A lithium-for-molybdenum substitution in 2H-molybdenum(IV) selenide was studied in r²SCAN+rVV10 with HSE06 band edges (remark: a further charge may be stable; a charge may not be stable), where its highest stable charge state equals 1 e. Interstitial H in MgZn3Se4 in P-43m (an ordered alloy) was studied in hybrid DFT (HSE06) (remark: a lower state may be missing), where its highest stable charge state equals 1 e and its lower limit of the stable charge states equals -1 e. A germanium-for-zirconium substitution in tetragonal zirconium orthosilicate in I41/amd was studied in DD-RSH-CAM (remark: the carriers may be the host's own; a charge may not be stable; a further charge may be stable), where its highest stable charge state equals 2 e. Within DD-RSH-CAM, a magnesium-for-silicon substitution in tetragonal Ge1 Si3 in P-4m2 (ordered alloy, Wyckoff position 2g with 2 Si and 2 Ge neighbors at an average distance of 2.38 Å) (remark: this method missed its lab check) is found to have a highest stable charge state of 0.00 e. An arsenic-for-oxygen substitution in m-zirconium oxide (Wyckoff 4e, neighbour shell 3 × Zr + 1 × O, d_avg = 2.21 Å) was studied in DD-RSH-CAM (remark: this method missed its lab check), where its highest stable charge state equals 7 e. Within r²SCAN with HSE06 band edges, the phosphorus interstitial in luzonite-type Ga3AlAs4 (atomically ordered alloy) (remark: a lower state may be missing) is found to have a highest stable charge state of 1 e and a lower limit of the stable charge states of -1 e. Ir on Y's site in rhombohedral YOF in R-3m was studied in r²SCAN with HSE06 band edges (remark: a charge may not be stable; the carriers may be the host's own), where its highest stable charge state equals 4 e. Within DD-RSH-CAM, a magnesium-for-aluminum substitution in monoclinic Al7 In1 N8 in Cm (ordered alloy, Wyckoff position 2a, coordinated by 4 N at an average distance of 1.91 Å) (remark: a further charge may be stable; this method missed its lab check) is found to have a highest stable charge state of 1 e.